Calculated properties

Formula	Space group	Case	Method	Remark	Total spin magnetic moment of the cell [Bohr magnetons]	Largest local spin magnetic moment μ_spin [Bohr magnetons]
Mn4Al11	P-1	Ti substituting for Mn (site 1 of 2), 1 in 8	DFT (PBE)	-	2.942	1.628
SnGeSi4N8	Pm	neutral V_N (site 1 of 8), simulation box of 28 atoms	DFT (PBE)	-	0.993	0.177
Na3Bi	Fm-3m	neutral Bi vacancy, 32-atom cell	r2SCAN meta-GGA	-	1	0.029
Ba2OS	R-3m	neutral Ba vacancy, 28-atom cell	optB88-vdW	doubtful: the moment doesn't fit the electron count, so bands are partly filled on this k-mesh	1.878	0.273